SevenNet-0+D3(BJ) (machine-learned potential) run on BaSrCuO3 in No. 44, biaxially strained by +2% in the (001) plane finished: elastic strain energy = 5.989 meV per atom, mean in-plane normal stress in the tension-positive convention = 2.887 GPa
GGA-PBE run on In3GaAl2N6 in No. 8, biaxially strained by +2% in the (100) plane finished: a = 12.22 Å, b-axis length = 3.414 Å, cell length c = 8.189 Å, density ρ = 5.578 g/cm3, average nearest-neighbour interatomic distance = 2.007 Å, shortest center-to-vertex distance in the Al coordination polyhedron = 1.901 Å
r²SCAN run on ordered PbZr0.5Hf0.5O3 in No. 25, biaxially strained by -1% in the (001) plane finished: atomic volume = 14.3 Å^3/atom
r²SCAN run on ordered PbS0.5Se0.5 in No. 166, biaxially strained by +0.5% in the (0001) plane finished: elastic strain energy = 0.319 meV per atom, mean in-plane normal stress in the tension-positive convention = 0.392 GPa
GGA-PBEsol run on ordered Cd0.5Zn0.5Se in No. 160, cell parameters taken from CdZnS2 finished: lowest optical phonon frequency at Γ (imaginary shown as negative) = 13.20 1/cm
DFT-LDA run on Sb2Te3 (diantimony tritelluride) in No. 166, biaxially strained by -3% in the (0001) plane finished: elastic strain energy = 13.96 meV per atom, mean in-plane normal stress in the tension-positive convention = -2.418 GPa
DFT-LDA run on PbGeO2 in No. 8, cell parameters taken from SnGeO2 finished: electron effective mass = 0.51 m_0
LAK run on SrNbO2S in No. 123 finished: average DOS within approximately ±0.2 eV of the Fermi level = 0.303 states/eV per atom
PET-OMat-S (machine-learned potential) run on NiPdSi2 in No. 4 finished: atomic volume = 13.0 Å^3/atom
GGA-PBE run on CdMnTe2 in Cm finished: atomic volume = 33.9 Å^3/atom
GGA-PBEsol run on ordered Mg0.375Zn0.625O in No. 156 finished: a = 3.259 Å, cell length c = 20.63 Å, density ρ = 4.619 g/cm3, average nearest-neighbour interatomic distance = 1.973 Å
r2SCAN+SOC run on ZrPtS4 in P2/c (remark: doubtful: it includes the strain energy of another functional's geometry) finished: E − E(P2/m ordering) = -13.78 meV per atom
WC run on PdSeO3 (palladium(II) selenite), two-dimensional crystal finished: electron effective mass = 1.74 m_0
GGA-PBEsol run on AgAu4In in No. 187 finished: a = 4.680 Å, cell length c = 5.662 Å, density ρ = 15.62 g/cm3, average nearest-neighbour interatomic distance = 2.734 Å
PBE+D3(BJ) run on ordered Hf0.75Zr0.25SSe in No. 156, biaxially strained by +0.8% in the (0001) plane finished: a = 7.388 Å, cell length c = 5.894 Å, density ρ = 6.382 g/cm3, average nearest-neighbour interatomic distance = 2.586 Å, shortest center-to-vertex distance in the Hf coordination polyhedron = 2.538 Å, maximum first-shell Hf–neighbour separation r_max = 2.677 Å
HSE06@PBE run on RbAgBi2O4 in C2 finished: calculated VBM–CBM gap = 3.16 eV
GGA-PBEsol run on MgNiTi2O6 in No. 146, biaxially strained by -1% in the (0001) plane finished: calculated VBM–CBM gap = 1.10 eV
GGA-PBE run on TaWN2 in No. 44, biaxially strained by +1% in the (001) plane finished: calculated VBM–CBM gap = 0.00 eV
EAM (force field) run on L12 PtFe3 finished: lowest optical phonon frequency at Γ (imaginary shown as negative) = 144.6 1/cm
HSE run on ZnGeI4, two-dimensional crystal finished: IP = 6.01 eV
GGA-PBEsol run on Ba2ZrPbO6 in No. 87 finished: formation energy from the elements = -2.63 eV atom⁻¹
GGA-PBEsol run on tetragonal tungsten silicide finished: D(EF) = 0.075 states/eV per atom
PBEsol+U run on 4H-zinc monosulfide in No. 186, ε_biax = +1.5% in the (0001) plane, all other strains zero finished: hole conductivity effective mass (directional harmonic mean) = 0.395 m_0 [experimental value: unstrained ZnS (phase not stated): hole mass 0.59 m_e]
optB88-vdW run on α-Fe2O3 in R-3c finished: magnetic moment = 0.00 μ_B/atom [experimental value: saturation moment per atom 0.002 μB (α (hematite), in a saturating field, along perpendicular to [111], weak ferromagnetic moment of canted antiferromagnet)]
PET-OMat-S (machine-learned potential) run on VNbC2 in P-6m2 finished: formation energy from the elements = -0.14 eV atom⁻¹
DFT-LDA run on Cs2PbSnCl6 in P4/m, at 4 GPa finished: atomic volume = 28.7 Å^3/atom
GGA-PBE run on AlSc2N3 in No. 164 finished: atomic volume = 10.5 Å^3/atom
EAM (force field) run on AgCuAl in No. 156 finished: second-order elastic constant C44 = 32.80 GPa, ν (Hill average) = 0.360, polycrystalline P-wave velocity = 4.874 km s⁻¹, aggregate shear-wave velocity VS = 2.282 km s⁻¹, Debye temperature from elastic constants = 307.6 K
DFT-LDA run on ordered Mg0.5Cd0.25Zn0.25S in No. 6 finished: electron effective mass = 0.18 m_0
PBE+D3(BJ) run on ordered Sn0.5Ge0.5Se2 in No. 5 (remark: doubtful) finished: average DOS within approximately ±0.4 eV of the Fermi level = 0.238 states/eV per atom
GW (G0W0 from PBEsol) run on GaN (gallium mononitride) finished: calculated VBM–CBM gap = 3.16 eV [experimental value: band gap 3.44 eV (wurtzite, 300 K)]
GGA-PBE run on ordered Cd0.5Hg0.5Ni2O4 in No. 119 finished: magnetic moment = 0.28 μ_B/atom